First-principles data

1. orthorhombic Al₃PAs₂ in #44, uniaxially strained by -1% along [010]: PBE+D3 directionally averaged hole effective mass (harmonic mean) 0.275 m₀
2. monoclinic Sr₂HfSnO₆ in #12, at 4 GPa: mBJ conduction-band effective mass 0.53 m₀
3. ErMn3CoC in P6/mmm: PBE a-axis lattice constant 5.088 Å, c-axis lattice parameter 6.831 Å
4. hexagonal Lu₂Fe₁₂P₇ in #174: PBE volume 11.8 A^3/atom
5. PbGeO3 in Pm-3m, +2% uniaxial strain along [001], other dimensions held: HSE06 calculated band gap Eg 0.68 eV; vs expt.: PbGeO3 (phase not stated): optical gap 3.94 eV (powder, nanostructure, flower-like microstructures of nanorods 100-300 nm wide, optical absorption edge)
6. Sb2MnFeO6 in R3, +2% uniaxial strain along [0001]: PBEsol a-axis lattice constant 5.518 Å, c-axis lattice parameter 13.92 Å, crystal density 6.112 g/cm³, avg. NN distance rNN 1.952 Å, d_min(Mn–first shell) 1.905 Å, longest Mn–X distance (X = first-shell neighbor) 2.025 Å
7. zinc-blende ZnS in F-43m: PBEsol ΔE relative to R3m (form 1) 0.39 meV per atom
8. orthorhombic Ti₂SeS in #44: PBEsol Fermi-surface average of vF 2.168 10⁵ m/s
9. MnFe2Ni3 in P4/mmm, +1% biaxial strain in the (001) plane: PBE density of states within about 0.2 eV of the Fermi energy 0.903 states/eV per atom, spin polarization near EF -21.95 %, maximum local spin moment 3.031 μB
10. In7GaTe4Se4 in Pm, +1% uniaxial strain along [100]: rev-vdW-DF2 strain energy per atom 0.453 meV per atom, stress along the uniaxial loading direction (positive for tension) 0.454 GPa
11. orthorhombic CsGaOSe in #25: PBEsol a-axis lattice constant 3.405 Å, b-axis length 4.039 Å, c-axis lattice parameter 7.262 Å, crystal density 4.948 g/cm³, avg. NN distance rNN 2.287 Å, d_min(O–first shell) 1.955 Å
12. Fe2Co3Ni3 in P4mm, +3% biaxial strain in the (001) plane, other dimensions held: MACE-MPA-0 (machine-learned potential) strain energy per atom 21.56 meV per atom, mean in-plane stress (negative in compression) 9.693 GPa